cubic BAs [F-43m], Se_As, charge state +1, free-carrier scattering neglected, defect concentration 1 × 10²⁰ cm⁻³ | HSE06 (partly with r2SCAN force constants) + T-matrix and Boltzmann transport (remark: the same calculation in r2SCAN missed its lab check on dopants that give free carriers) | lattice thermal conductivity at 200 K 1110 W/(m K) | lattice thermal conductivity at 400 K 646 W/(m K) | lattice thermal conductivity at 600 K 401 W/(m K)